CaY3BiSe3 (Pm-3m) by r2SCAN+rVV10 -> formation energy -1.84 eV per atom
LaNiO<sub>3</sub> (R-3c) by GGA-PBEsol -> theoretical density 7.46 g cm⁻³, formation energy with respect to competing phases -58 meV per atom, density of states at the Fermi level 0.38 per eV per atom; vs experimental value: density = 7.219 g/cm³ (rhombohedral)